{"compound": "La4C2Cl5", "space_group": "Immm", "system": "r2SCAN structure, axes a < b < c", "method": "r2SCAN + spin-orbit coupling", "remark": "without dispersion, so weakly bound layers or chains may lie too far apart", "ballistic-limit conductance per cross-sectional area, current crossing the (111) plane [×10¹⁵ S/m²]": 0.188}
{"compound": "In2Ni3S2 shandite", "system": "r2SCAN structure", "method": "GGA-PBEsol", "ballistic-limit conductance per cross-sectional area, current crossing the (0001) plane [×10¹⁵ S/m²]": 0.278, "ballistic-limit conductance per cross-sectional area, current crossing the (10-10) plane [×10¹⁵ S/m²]": 0.408, "ballistic-limit conductance per cross-sectional area, current crossing the (11-20) plane [×10¹⁵ S/m²]": 0.411, "ballistic-limit conductance per cross-sectional area, current crossing the (10-11) plane [×10¹⁵ S/m²]": 0.401}
{"compound": "Pb3Zr5", "space_group": "P6_3/mcm, hexagonal", "system": "r2SCAN structure", "method": "GGA-PBEsol", "ballistic-limit conductance per cross-sectional area, current crossing the (0001) plane [×10¹⁵ S/m²]": 0.330, "ballistic-limit conductance per cross-sectional area, current crossing the (10-10) plane [×10¹⁵ S/m²]": 0.208, "ballistic-limit conductance per cross-sectional area, current crossing the (11-20) plane [×10¹⁵ S/m²]": 0.212, "ballistic-limit conductance per cross-sectional area, current crossing the (10-11) plane [×10¹⁵ S/m²]": 0.297}
{"compound": "In5Y3", "space_group": "Cmcm, orthorhombic", "system": "r2SCAN structure, axes b < a < c", "method": "LAK", "ballistic-limit conductance per cross-sectional area, current crossing the (111) plane [×10¹⁵ S/m²]": 0.313}
{"compound": "cuprostibite (dicopper antimonide)", "method": "r2SCAN + spin-orbit coupling", "remark": "not checked against measurements", "ballistic-limit conductance per cross-sectional area, current crossing the (001) plane [×10¹⁵ S/m²]": 0.540, "ballistic-limit conductance per cross-sectional area, current crossing the (100) plane [×10¹⁵ S/m²]": 0.671, "ballistic-limit conductance per cross-sectional area, current crossing the (110) plane [×10¹⁵ S/m²]": 0.658, "ballistic-limit conductance per cross-sectional area, current crossing the (101) plane [×10¹⁵ S/m²]": 0.629, "ballistic-limit conductance per cross-sectional area, current crossing the (111) plane [×10¹⁵ S/m²]": 0.635, "average Sharvin conductance per unit area over all plane orientations [×10¹⁵ S/m²]": 0.623}
{"compound": "PtLa", "space_group": "Cmcm, orthorhombic", "system": "r2SCAN structure, axes a < c < b", "method": "r2SCAN meta-GGA", "ballistic-limit conductance per cross-sectional area, current crossing the (111) plane [×10¹⁵ S/m²]": 0.726}
{"compound": "Cd2PdCa", "space_group": "Pnma, orthorhombic", "system": "r2SCAN structure, axes c < a < b", "method": "r2SCAN + spin-orbit coupling", "ballistic-limit conductance per cross-sectional area, current crossing the (001) plane [×10¹⁵ S/m²]": 0.410, "ballistic-limit conductance per cross-sectional area, current crossing the (100) plane [×10¹⁵ S/m²]": 0.434, "ballistic-limit conductance per cross-sectional area, current crossing the (010) plane [×10¹⁵ S/m²]": 0.499, "ballistic-limit conductance per cross-sectional area, current crossing the (110) plane [×10¹⁵ S/m²]": 0.478, "ballistic-limit conductance per cross-sectional area, current crossing the (101) plane [×10¹⁵ S/m²]": 0.422, "ballistic-limit conductance per cross-sectional area, current crossing the (011) plane [×10¹⁵ S/m²]": 0.432}
{"compound": "ZrAl3-type InPd3", "space_group": "I4/mmm, tetragonal", "system": "r2SCAN structure", "method": "r2SCAN + spin-orbit coupling", "ballistic-limit conductance per cross-sectional area, current crossing the (001) plane [×10¹⁵ S/m²]": 0.218, "ballistic-limit conductance per cross-sectional area, current crossing the (100) plane [×10¹⁵ S/m²]": 0.252, "ballistic-limit conductance per cross-sectional area, current crossing the (110) plane [×10¹⁵ S/m²]": 0.245, "ballistic-limit conductance per cross-sectional area, current crossing the (101) plane [×10¹⁵ S/m²]": 0.248, "ballistic-limit conductance per cross-sectional area, current crossing the (111) plane [×10¹⁵ S/m²]": 0.247}